Calculated properties

r²SCAN+rVV10 predicts that CdAlSbSe (Pmn2<sub>1</sub>, orthorhombic) has a bulk modulus of 53 GPa.
r2SCAN gives Ti<sub>3</sub>Mn<sub>2</sub>N (R32, rhombohedral) a bulk modulus of 136 GPa.
r²SCAN+rVV10 gives ScZr<sub>2</sub>SiP<sub>2</sub>S<sub>12</sub>Cl (P-1, triclinic) a bulk modulus of 18 GPa.
r2SCAN gives MgSnN<sub>2</sub> (Pna2<sub>1</sub>, orthorhombic) a bulk modulus of 133 GPa.
r2SCAN gives Be<sub>5</sub>Te<sub>3</sub>Se<sub>2</sub> (I-4m2, tetragonal) a bulk modulus of 66 GPa.
r²SCAN+U predicts that Ti3Ru2Ir3Si2O20 (Cmm2) has a bulk modulus of 274 GPa.
r2SCAN predicts that CaCePaO5F (Cm) has a bulk modulus of 158 GPa.
r2SCAN predicts that W2Ni3Si (P63/mmc) has a bulk modulus of 288 GPa.